First-principles data

CsKGa2H8 [R-3] / r²SCAN / electron effective mass for density of states calculations: 1.5 m_e / effective density of states in the conduction band at room temperature: 4.8e+19 cm^-3 / spacing of the two lowest CBs: 0.87 eV / effective mass of a hole (m*h): 3.8 m_e / valence band DOS mass: 5.7 m_e / NV (300 K): 3.5e+20 cm^-3
BaSnRuO6 [No. 163] / r²SCAN / electron effective mass for density of states calculations: 6.5 m_e / effective density of states in the conduction band at room temperature: 4.2e+20 cm^-3 / energy difference from the first conduction band to the next with the same spin: 0.00 eV / effective mass of a hole (m*h): 12 m_e / valence band DOS mass: 8.6 m_e / NV (300 K): 6.4e+20 cm^-3
SrSF [Cmce] / r²SCAN / electron effective mass for density of states calculations: 9.3 m_e / effective density of states in the conduction band at room temperature: 7.1e+20 cm^-3 / spacing of the two lowest CBs: 0.00 eV / effective mass of a hole (m*h): 0.80 m_e / valence band DOS mass: 1.9 m_e / NV (300 K): 6.6e+19 cm^-3
4H-cadmium bromide / r2SCAN+rVV10 / electron effective mass for density of states calculations: 0.29 m_e / effective density of states in the conduction band at room temperature: 3.8e+18 cm^-3 / spacing of the two lowest CBs: 1.04 eV / effective mass of a hole (m*h): 2.9 m_e / valence band DOS mass: 11 m_e / NV (300 K): 9.3e+20 cm^-3
Na4Zr2Ge3O12 [R-3c] / r²SCAN / electron effective mass for density of states calculations: 0.49 m_e / effective density of states in the conduction band at room temperature: 8.7e+18 cm^-3 / spacing of the two lowest CBs: 0.34 eV / effective mass of a hole (m*h): 2.8 m_e / valence band DOS mass: 2.9 m_e / NV (300 K): 1.3e+20 cm^-3
Na2Li2CoTeO6 [No. 5] / r2SCAN+U / electron effective mass for density of states calculations: 0.55 m_e / effective density of states in the conduction band at room temperature: 1e+19 cm^-3 / energy difference from the first conduction band to the next with the same spin: 0.99 eV / effective mass of a hole (m*h): 6.0 m_e / valence band DOS mass: 9.2 m_e / NV (300 K): 6.9e+20 cm^-3
Cs2KNbTe4 [No. 121] / r2SCAN+rVV10 / electron effective mass for density of states calculations: 0.87 m_e / effective density of states in the conduction band at room temperature: 2e+19 cm^-3 / spacing of the two lowest CBs: 0.07 eV / effective mass of a hole (m*h): 1.0 m_e / valence band DOS mass: 1.7 m_e / NV (300 K): 5.7e+19 cm^-3
Ba3LaRuIrO9 [No. 186] / r²SCAN / electron effective mass for density of states calculations: 5.9 m_e / effective density of states in the conduction band at room temperature: 3.6e+20 cm^-3 / energy difference from the first conduction band to the next with the same spin: 0.00 eV / effective mass of a hole (m*h): 4.1 m_e / valence band DOS mass: 6.1 m_e / NV (300 K): 3.7e+20 cm^-3
LaCuCl4 [I41/amd] / r2SCAN+rVV10 / electron effective mass for density of states calculations: 36 m_e / effective density of states in the conduction band at room temperature: 5.5e+21 cm^-3 / spacing of the two lowest CBs: 0.00 eV / effective mass of a hole (m*h): 5.1 m_e / valence band DOS mass: 13 m_e / NV (300 K): 1.2e+21 cm^-3
Na2CeSc2Se6 [No. 12] / r2SCAN+rVV10 / electron effective mass for density of states calculations: 35 m_e / effective density of states in the conduction band at room temperature: 5.3e+21 cm^-3 / spacing of the two lowest CBs: 0.15 eV / effective mass of a hole (m*h): 1.1 m_e / valence band DOS mass: 2.0 m_e / NV (300 K): 7.3e+19 cm^-3
C8H18N2NiP2S2 [P21/c] / r2SCAN+rVV10 / electron effective mass for density of states calculations: 7.7 m_e / effective density of states in the conduction band at room temperature: 5.4e+20 cm^-3 / spacing of the two lowest CBs: 0.00 eV / effective mass of a hole (m*h): 2.6 m_e / valence band DOS mass: 8.0 m_e / NV (300 K): 5.7e+20 cm^-3
K2Ca2PoO6 [No. 12] / r²SCAN / electron effective mass for density of states calculations: 0.85 m_e / effective density of states in the conduction band at room temperature: 2e+19 cm^-3 / spacing of the two lowest CBs: 3.83 eV / effective mass of a hole (m*h): 4.6 m_e / valence band DOS mass: 5.6 m_e / NV (300 K): 3.3e+20 cm^-3
Na4Ni5O10 [No. 2] / r2SCAN+U / electron effective mass for density of states calculations: 9.7 m_e / effective density of states in the conduction band at room temperature: 7.6e+20 cm^-3 / energy difference from the first conduction band to the next with the same spin: 0.03 eV / effective mass of a hole (m*h): 8.0 m_e / valence band DOS mass: 12 m_e / NV (300 K): 1.1e+21 cm^-3
Li2MnZrS4 [No. 10] / r²SCAN / electron effective mass for density of states calculations: 0.98 m_e / effective density of states in the conduction band at room temperature: 2.4e+19 cm^-3 / energy difference from the first conduction band to the next with the same spin: 0.56 eV / effective mass of a hole (m*h): 1.0 m_e / valence band DOS mass: 1.9 m_e / NV (300 K): 6.4e+19 cm^-3
TlCa2MnCl8 [No. 10] / r2SCAN+U+rVV10 / electron effective mass for density of states calculations: 5.0 m_e / effective density of states in the conduction band at room temperature: 2.8e+20 cm^-3 / energy difference from the first conduction band to the next with the same spin: 3.63 eV / effective mass of a hole (m*h): 1.6 m_e / valence band DOS mass: 2.4 m_e / NV (300 K): 9.3e+19 cm^-3
Li2Ni3GaO8 [No. 12] / r2SCAN+U / electron effective mass for density of states calculations: 0.79 m_e / effective density of states in the conduction band at room temperature: 1.7e+19 cm^-3 / energy difference from the first conduction band to the next with the same spin: 0.10 eV / exchange splitting between the conduction band minima of the two spin channels: 0.02 eV / effective mass of a hole (m*h): 1.9 m_e / valence band DOS mass: 1.4 m_e